InCuPd$_2$ in I4/mmm | HSE12 (remark: without LO-TO splitting) | highest phonon wavenumber at q = 0 (without LO–TO splitting) 197 cm-1
Ir$_2$CaSiGe in I4mm | PBEsol | elastic stiffness coefficient c$_{33}$ 224.6 GPa | elastic stiffness coefficient c$_{44}$ 72.57 GPa | Poisson's ratio (Hill) 0.253 | polycrystalline longitudinal sound velocity 5.014 km s⁻¹ | speed of sound (shear waves, polycrystal) 2.884 km s⁻¹ | θ$_D$ from elastic constants 370.7 K
La2Fe2O3S2 in I4/mmm | rev-vdW-DF2+SOC | net magnetization 0.85 μB per atom
GaAgSe$_2$O$_8$ in C2/m | HSE06 | E$_{form}$ -0.83 eV/atom
AgMgSr$_4$ in P4/mmm | PBEsol | bulk modulus B 19 GPa
SrPdMnSi2 in F222 | r2SCAN (remark: doubtful) | highest Γ-point phonon frequency of the simulation cell 310.4 cm-1
Zn$_3$HgCd$_2$O$_6$ in P3m1, on the lattice of Mg2HgZn3O6 | HSE06 | calculated band gap 0.43 eV
chalcopyrite CdSiSb$_2$ | r2SCAN | lowest ω$_{opt}$(Γ) (< 0 if imaginary) 39.27 cm-1 | mean κ$_{lat}$ (T = 300 K) 6.508 W/(m K) | 300 K lattice thermal conductivity (LTC) transverse to the c axis 6.759 W/(m K) | κ$_L$ along the c axis at 300 K 6.006 W/(m K) | direction-averaged lattice contribution to the thermal conductivity at 300 K with every element isotopically pure 6.639 W/(m K)
MoTa$_2$Zr in P4/mmm | PBEsol | product of resistivity and electron mean free path, averaged over directions 6.903 10⁻¹⁶ Ω m² | resistivity–mean free path product in the basal plane 5.869 10⁻¹⁶ Ω m² | product of resistivity and electron mean free path along the c direction 10.65 10⁻¹⁶ Ω m² | Poisson's ratio (Hill) 0.384 | polycrystalline longitudinal sound velocity 4.246 km s⁻¹ | speed of sound (shear waves, polycrystal) 1.841 km s⁻¹
Zn$_2$BeMgS$_4$ in P3m1 | PBEsol (remark: without LO-TO splitting) | highest phonon wavenumber at q = 0 (without LO–TO splitting) 583 cm-1
Ga$_3$Ti$_4$ in P6/mmm | r2SCAN+D3(BJ) | E$_{form}$ -0.52 eV/atom
Pb4Hg2Se4TeS in Cm | HSE12 | electron effective mass 0.25 m_e
CSi$_9$ in I$\bar{4}$ | PET-OMAD-S (machine-learned potential) | bulk modulus B 105 GPa
MgO in F-43m | LDA | ΔE relative to P63/mmc 97.85 meV/atom
Ta$_3$Si in I4/mmm | N12 | density of states N(E) averaged over approximately E$_F$ ± 0.2 eV 0.970 states/eV per atom
NiPd$_2$Ta in P4/mmm, -1.2% biaxial strain in the (001) plane | vdW-DF2 | net magnetization 0.16 μB per atom
AuTaTiC in R3m | r2SCAN | phonon contribution to the basal-plane electrical resistivity at 300 K 28.60 μΩ-cm | c-axis resistivity due to electron-phonon scattering at 300 K 83.10 μΩ-cm | λ 0.195 | mean free path of electrons at 300 K 9.665 nm
Pd$_4$HfLu$_3$ in Cm, +0.8% uniaxial strain along [001] | PBEsol | calculated band gap 0.00 eV
cubic manganese hexafluorozirconate, +0.5% biaxial strain in the (001) plane | HSE06 | net magnetization 0.62 μB per atom
NbHfAs in P4/nmm | AM05 (remark: doubtful: it includes the strain energy of another functional's geometry) | E$_{form}$ -0.76 eV/atom
Ir2Rh2Cu in Cm, at 5 GPa | LDA | average volume per atom 12.9 Å³ per atom
GaB$_4$As$_5$ in Cm | N12 | average volume per atom 15.0 Å³ per atom
AgSrI$_2$Br in C2 | HSE06 (remark: without LO-TO splitting) | highest phonon wavenumber at q = 0 (without LO–TO splitting) 142 cm-1
Ga$_2$In$_2$S$_3$Se in R3m, +2% biaxial strain in the (0001) plane, other dimensions held | r2SCAN0 | calculated smallest direct gap 2.238 eV
GaRhSr in P4/nmm | MS-B86bl | average volume per atom 24.6 Å³ per atom
InSn in I41/amd | vdW-DF-cx | density of states N(E) averaged over approximately E$_F$ ± 0.2 eV 0.500 states/eV per atom | average electron speed at the Fermi level 11.52 10⁵ m/s
Sc2Rh3Ge in R-3m | r2SCAN | resistivity ρ at 300 K 47.1 μΩ-cm
B$_4$P$_2$AsSb in Amm2, at 7.5 GPa | PET-OMat-S (machine-learned potential) | mean κ$_{lat}$ (T = 300 K) 232.4 W/(m K) | direction-averaged lattice contribution to the thermal conductivity at 300 K with every element isotopically pure 276.0 W/(m K)
PtAg$_3$Mg$_4$Sb$_4$ in P$\bar{4}$3m | r2SCAN | E$_{form}$ -0.41 eV/atom
stannite-type copper zinc germanium sulfide, -0.5% biaxial strain in the (001) plane | M05-2X | calculated band gap 4.49 eV [experimental value: unstrained Cu2ZnGeS4 (stannite, I-42m): band gap 2.25 eV (300 K, direct)]
InGaAl2Sb4 in Cm | r2SCAN | calculated band gap 0.77 eV
lithium aluminate (LiAlO$_2$) in I4$_1$/amd | GW (G₀W₀@r2SCAN) | calculated band gap 9.39 eV